DFT results

| compound | functional | remark | harmonic ΔG_ads at 200 °C, 10 Pa [eV] | harmonic ΔG_ads at 300 °C, 10 Pa [eV] | harmonic ΔG_ads at 400 °C, 10 Pa [eV] |
|---|---|---|---|---|---|
| Al(N(CH3)2)F2 adsorbed on Al/Co-terminated CoAl(110) | optB88-vdW//rev-vdW-DF2 | the same calculation in rev-vdW-DF2 missed its lab check on binding energies | -0.89 | -0.60 | -0.32 |